A (100) slab of FeRuTi6 (I4/mmm, no. 139) (thickness t = 10.6 Å) was studied in DFT (r2SCAN), where its vacuum work function equals 4.17 eV.